compound	space group	functional	remark	theoretical VBM–CBM gap [eV]
rhombohedral sodium hexafluorogallate (Na$_{3}$GaF$_{6}$)	R$\bar{3}$	HSE06	-	8.55
Zn3PBr2Cl	Pm	r2SCAN+rVV10	-	2.22
rhombohedral scandium orthoaluminate (ScAlO$_{3}$)	R$\bar{3}$	HSE06	-	6.37
RbNb(AsO4)2	C2/m	HSE06	-	4.12
tetragonal BaNiN	P4$_{2}$/mmc	HSE06	-	0.00
cubic Tl$_{4}$SrZn$_{3}$F$_{12}$	Im$\bar{3}$m	HSE06	-	5.27
rhombohedral Ba$_{2}$BiAt	R$\bar{3}$m	HSE06	-	1.44
orthorhombic BaSrRhP	Amm2	HSE06	-	0.15
tetragonal Ca$_{5}$Ag$_{4}$Sn	P4/mmm	r2SCAN	-	0.00
monoclinic Nd$_{3}$VO$_{4}$Se$_{3}$	Pm	HSE06	4f levels left out	1.93
monoclinic calcium tellurite (CaTeO$_{3}$)	P2$_{1}$/c	HSE06	-	4.44
triclinic Fe$_{6}$OF$_{11}$	P1	HSE06	-	1.76
CuAu9In2	P4/mmm	r2SCAN	-	0.00
TlSr3NiO6	C2/c	HSE06	-	2.36
triclinic Ba$_{2}$CmMoO$_{6}$	P$\bar{1}$	r2SCAN+U	-	0.88
hexagonal FrN$_{4}$	P6/mmm	r2SCAN+rVV10	-	0.00
tetragonal Ba$_{3}$SnO$_{5}$	I4/mcm	GW (G0W0 from r2SCAN)	-	3.49
orthorhombic BaAgAs$_{2}$	Cmcm	r2SCAN+rVV10	-	0.00
monoclinic FeTi$_{2}$O$_{2}$(PO$_{4}$)$_{2}$	P2$_{1}$/c	HSE06	-	2.63
orthorhombic LaYTe$_{3}$	Pnma	HSE06	-	0.61
triclinic C$_{22}$H$_{24}$CdCl$_{2}$N$_{8}$O$_{2}$S$_{2}$	P$\bar{1}$	HSE06	-	4.18
orthorhombic LaY$_{2}$As$_{3}$	Immm	HSE06	-	0.00
tetragonal La$_{2}$AsN	P4/nmm	HSE06	-	0.31
C8H20I4N2Pb	P21/c	r2SCAN+rVV10	-	2.43